First-principles data

When Ba2CdNbO6 (Fm-3m) is calculated with r²SCAN, the cell volume per atom is 15 Å3/atom.
We ran r²SCAN on NaLiZnTe2 (P3m1) and found that its ρ_calc is 4.44 g/cm^3, its E_hull (compound itself excluded from the hull) is 15 meV/atom and its atomization energy per atom is 2.65 eV/atom.
When Ta3Al2 (#65) (compare: mixture) is calculated with RPBE against the same mixture relaxed again, the energy above the competing-phase mixture (RPBE) is 29 meV/atom.
We ran r2SCAN, from the Fermi surface on Ti3MoC3 (Cmcm) and found that its direction-averaged plasma frequency is 2.94 eV.
We ran r²SCAN on Sc2Sb3Te (#99) and found that its magnetization M is 0.0 μB per atom.
We ran r2SCAN+rVV10 on TiWMoO8 (P21) and found that its cell volume per atom is 11 Å3/atom.
When VOF4 (#11) is calculated with r²SCAN, the ρ_calc is 2.77 g/cm^3, the E_hull (compound itself excluded from the hull) is 83 meV/atom and the atomization energy per atom is 4.41 eV/atom.
We ran r²SCAN on Sc4Hf2TaWOs8 (#123) and found that its ρ_calc is 15.47 g/cm^3, its E_hull (compound itself excluded from the hull) is -7 meV/atom, its atomization energy per atom is 7.42 eV/atom and its N(EF) is 0.19 per eV per atom.
We ran r²SCAN on Hf2CS MAX phase (#194) and found that its ρ_calc is 11.21 g/cm^3, its E_hull (compound itself excluded from the hull) is -45 meV/atom, its atomization energy per atom is 7.31 eV/atom and its N(EF) is 0.14 per eV per atom.
We ran r²SCAN on the (001) surface of Y5In2O2 (Imma) and found that its electron work function is 3.2 eV.
We ran r²SCAN on a (010) slab of Na2BiSbSe4 (#8) and found that its surface energy γ is 0.4 J m⁻².
When NaCuO2 (#12) is calculated with r2SCAN+rVV10, the formation energy per atom is -1.2 eV/atom.
We ran r²SCAN on LiBa2AlS4 (#11) and found that its magnetization M is 0.0 μB per atom.
We ran HSE on Ba6Gd2Te3O18 (P-3) and found that its calculated electronic band gap is 4.6 eV.
When ScMg9N2 (R3m) is calculated with r²SCAN, the formation energy per atom is -0.5 eV/atom.
When NiSi2 (#225) is calculated with r²SCAN, the degree of current spin polarization (negative when minority-spin dominated) is 0.00 %, the smallest principal value of the plasma frequency tensor is 5.46 eV, the ωp (maximum over directions) is 5.46 eV, the ρλ is 13.6 10⁻¹⁶ Ω m², the ρλ along the best axis is 13.6 10⁻¹⁶ Ω m² and the ρλ along the worst axis is 13.6 10⁻¹⁶ Ω m².
When KInSb3P (Pnma) (temperature: 300, bands: hse06, carriers: electrons, doping: 19) is calculated with perturbation theory (r2SCAN), the high-frequency dielectric constant used as input to AMSET is 10.4.
We ran GGA-PBEsol on Zr2N (#136) and found that its ρ_calc is 6.92 g/cm^3, its E_hull (compound itself excluded from the hull) is -31 meV/atom and its N(EF) is 0.49 per eV per atom.
We ran r²SCAN on ZrRhSn (#216) and found that its Allen-Dynes logarithmic average frequency ωln calculated with the r2SCAN functional is 12.7 meV, its r2SCAN London penetration depth λL in the clean limit is 79 nm, its clean-limit coherence length (r2SCAN) is 14 nm, its relative spread of the superconducting gap Δk across the Fermi surface in r2SCAN is 8 % and its λep⟨(ħω)²⟩ with the r²SCAN functional is 259 meV².
We ran PBEsol, with HSE06's band energies on CuAlTe2 (I-42d) and found that its p-type weighted mobility is 120 cm² V⁻¹ s⁻¹ and its hole mobility perpendicular to the c axis in a tetragonal, trigonal or hexagonal crystal is 300 cm² V⁻¹ s⁻¹.
We ran r²SCAN on CuAuWTe4 (#11) and found that its cell volume per atom is 28 Å3/atom.
We ran r2SCAN+rVV10 on MoO2F (#152) and found that its plasma frequency for light polarized along a is 4.25 eV, its unscreened plasma frequency along b is 4.25 eV, its ħω_p,c is 3.52 eV and its ωp (maximum over directions) is 4.25 eV.
When HfSeS (#156) is calculated with r2SCAN+D4, the magnetization M is 0.0 μB per atom.
We ran r²SCAN on a (112) slab of ZrNi2BeBC (#107) (nonmagnetic calculation) and found that its surface energy γ is 2.0 J m⁻².
When HgBe4Te4Se (#160) is calculated with r²SCAN, the cell volume per atom is 24 Å3/atom.
We ran HSE on delafossite AgTaN2 and found that its magnetization M is 0.0 μB per atom.
We ran r²SCAN on Co3Mn10N13 (#12) and found that its B0 is 240 GPa.
When Cu3GeSe4 (#121) is calculated with linear response in r2SCAN, the electron-phonon mass enhancement parameter λ at the r2SCAN level is 0.25.
When Ca2B5C7 (#25) is calculated with r²SCAN, the ρ_calc is 2.23 g/cm^3, the E_hull (compound itself excluded from the hull) is 89 meV/atom, the atomization energy per atom is 6.57 eV/atom and the N(EF) is 0.24 per eV per atom.
When ordered Sn0.5Ge0.5Br4 (#216) is calculated with r2SCAN+rVV10, the formation energy per atom is -0.7 eV/atom.
We ran r2SCAN+rVV10 on a (01-12) slab of KYCd2Te4 (#164) and found that its VBM depth below vacuum is 4.8 eV.
When a (10-17) slab of TlScTe2 (#166) is calculated with r2SCAN+rVV10, the surface energy γ is 0.4 J m⁻².